Calculated properties

transition-state theory on ωB97M-V//r²SCAN+rVV10 predicts that the reaction Ru(EtCp)* + H2 → RuH* + EtCpH on amorphous SiO2 with 4.1 OH per nm², carrying the product of O-H* + Ru(EtCp)(dmpd) → O-Ru(EtCp)* + Hdmpd (in-plane cell area 1.45 nm², pressure of the gas 10 Pa) (remark: not checked against measurements; a structure isn't fully relaxed; one patch of a glass that a learned potential made; the precursor's own reaction is doubtful; the product can fall back, so it assumes a further step that takes 1 s; the reference surface isn't in its lowest form; the reference surface relaxed to a lower form; the saddle may be that of another motion; the slab has a lower form; with estimated vibrations) has a log10 of the net rate per site in s⁻¹ at 150 °C, ignoring competing reactions of -14.5, a log10 of the net rate per site in s⁻¹ at 250 °C, ignoring competing reactions of -13.8, a log10 of the net rate per site in s⁻¹ at 350 °C, ignoring competing reactions of -13.5 and a log10 of the net rate per site in s⁻¹ at 450 °C, ignoring competing reactions of -13.3.
transition-state theory on optB88-vdW//r²SCAN+rVV10 gives the reaction [C5H6O2]H* + Hf(OtBu)4 → [C5H6O2]Hf(OtBu)3* + tBuOH (Hf(OtBu)4 = tetrakis(tert-butoxo)hafnium) at a full inhibitor layer of acetylacetone (enol) (bound by Hacac → C5H7O2* + ½ H2; 2.5 per nm²), less one molecule per cell, on clean Ru(0001) surface (in-plane cell area 1.57 nm², pressure of the gas 10 Pa) (remark: not checked against measurements; an unconfirmed saddle; the separated products may be too high; with estimated vibrations) a log10 of the net rate per site in s⁻¹ at 150 °C, ignoring competing reactions of 3.6, a log10 of the net rate per site in s⁻¹ at 250 °C, ignoring competing reactions of 2.3 and a log10 of the net rate per site in s⁻¹ at 350 °C, ignoring competing reactions of 1.1.
transition-state theory on optB88-vdW//r²SCAN+rVV10 gives the reaction Zr(NMe2)4 → C8H23N4Zr* + H* (by C-H scission; Zr(NMe2)4 = tetrakis(dimethylamido)zirconium) at a full inhibitor layer of aniline (bound by aniline → C6H6N* + ½ H2; 2.0 per nm²), less one molecule per cell, on clean W(110) surface (in-plane cell area 1.48 nm², pressure of the gas 10 Pa) (remark: not checked against measurements; from a constrained structure, not a true saddle; with estimated vibrations) a log10 of the net rate per site in s⁻¹ at 150 °C, ignoring competing reactions of 4.2, a log10 of the net rate per site in s⁻¹ at 250 °C, ignoring competing reactions of 4.1 and a log10 of the net rate per site in s⁻¹ at 350 °C, ignoring competing reactions of 4.1.
transition-state theory on HSE06-D3(BJ)//r²SCAN+rVV10 gives the reaction O-[C3H9Si]* + MoO2Cl2 → O-MoOCl2(O[C3H9Si])* at a full inhibitor layer of (dimethylamino)trimethylsilane (bound by SiMe3(NMe2) + H* → SiC3H9* + C2H7N; 2.0 per nm²), less one molecule per cell, on β-Si3N4(0001) surface terminated with 6.0 OH nm⁻² and 6.0 NH nm⁻² (in-plane cell area 1.50 nm², pressure of the gas 10 Pa) (remark: not checked against measurements; an unconfirmed saddle; the slab has a lower form; with estimated vibrations) a log10 of the net rate per site in s⁻¹ at 250 °C, ignoring competing reactions of -18.2, a log10 of the net rate per site in s⁻¹ at 400 °C, ignoring competing reactions of -14.2 and a log10 of the net rate per site in s⁻¹ at 550 °C, ignoring competing reactions of -11.6.
transition-state theory on r²SCAN+rVV10 gives the reaction [C6H5N]H* + MoO2Br2 → [C6H5N]MoO2Br* + HBr at a full inhibitor layer of aniline (bound by aniline + OH* → C6H6N* + H2O; 4.5 per nm²), less one molecule per cell, on amorphous Al2O3 with 7.2 OH per nm² (1.11 nm² cell, gas at 10 Pa) (remark: not checked against measurements; one patch of a glass that a learned potential made; the slab has a lower form; with estimated vibrations) a log10 of the net rate per site in s⁻¹ at 250 °C, ignoring competing reactions of -4.7, a log10 of the net rate per site in s⁻¹ at 400 °C, ignoring competing reactions of -3.9 and a log10 of the net rate per site in s⁻¹ at 550 °C, ignoring competing reactions of -3.3.
transition-state theory on optB88-vdW//r²SCAN+rVV10 predicts that the reaction Ru(EtCp)2 → C14H17Ru* + H* (by C-H scission, on the surface's metal atoms; Ru(EtCp)2 = bis(ethylcyclopentadienyl)ruthenium) at a full inhibitor layer of acetic acid (bound by AcOH → C2H3O2* + ½ H2; 5.6 per nm²) on bare TiN(100) (1.78 nm² cell, gas at 10 Pa) (remark: not checked against measurements; from a constrained structure, not a true saddle; the final products' energy is unknown; with estimated vibrations) has a log10 of the net rate per site in s⁻¹ at 150 °C, ignoring competing reactions of -29.2, a log10 of the net rate per site in s⁻¹ at 250 °C, ignoring competing reactions of -23.8 and a log10 of the net rate per site in s⁻¹ at 350 °C, ignoring competing reactions of -20.1.
transition-state theory on r²SCAN+rVV10 predicts that the reaction Mo(C6H6)2 → C12H11Mo* + H* (by C-H scission) at a full inhibitor layer of aniline (bound by aniline → C6H6N* + ½ H2; 2.6 per nm²), less one molecule per cell, on clean Mo(110) surface (in-plane cell area 1.54 nm², pressure of the gas 10 Pa) (remark: not checked against measurements; a structure isn't fully relaxed; with estimated vibrations) has a log10 of the net rate per site in s⁻¹ at 150 °C, ignoring competing reactions of 4.2, a log10 of the net rate per site in s⁻¹ at 250 °C, ignoring competing reactions of 4.2 and a log10 of the net rate per site in s⁻¹ at 350 °C, ignoring competing reactions of 4.1.
transition-state theory on HSE06-D3(BJ)//r²SCAN+rVV10 gives the reaction [C4H9O3P]H* + MoO2Cl2 → [C4H9O3P]MoO2Cl* + HCl at a full inhibitor layer of butylphosphonic acid (bound by BuPO3H2 + OH* → PC4H10O3* + H2O; 3.4 per nm²) on amorphous TiO2 with 4.1 OH per nm² (1.46 nm² cell, gas at 10 Pa) (remark: not checked against measurements; a chelated product may be lower; from a constrained structure, not a true saddle; one patch of a glass that a learned potential made; the products lie above the transition state; the separated products may be too high; with estimated vibrations) a log10 of the net rate per site in s⁻¹ at 250 °C, ignoring competing reactions of -0.6, a log10 of the net rate per site in s⁻¹ at 400 °C, ignoring competing reactions of 0.0 and a log10 of the net rate per site in s⁻¹ at 550 °C, ignoring competing reactions of 0.4.
transition-state theory on optB88-vdW//r²SCAN+rVV10 predicts that the reaction [C2H5S]* + Ru(tmm)(CO)3 → [C2H5S]Ru(tmm)(CO)2* + CO (Ru(tmm)(CO)3 = tricarbonyl(trimethylenemethane)ruthenium) at a full inhibitor layer of ethanethiol (bound by EtSH → C2H5S* + ½ H2; 6.1 per nm²), less one molecule per cell, on clean Cu(111) surface (in-plane cell area 1.48 nm², pressure of the gas 10 Pa) (remark: not checked against measurements; from a constrained structure, not a true saddle; with estimated vibrations) has a log10 of the net rate per site in s⁻¹ at 150 °C, ignoring competing reactions of -16.5, a log10 of the net rate per site in s⁻¹ at 250 °C, ignoring competing reactions of -13.5 and a log10 of the net rate per site in s⁻¹ at 350 °C, ignoring competing reactions of -11.4.